First-principles data

EuPd3 [Pm-3m, cubic], B_i
functional: r²SCAN
E_b of one added B atom: 1.89 eV
change in cell volume induced by one extra boron atom: 6.1 Å³

Yb3SiO [Pnma], (110) surface
functional: r2SCAN+rVV10
surface energy: 1.42 J/m^2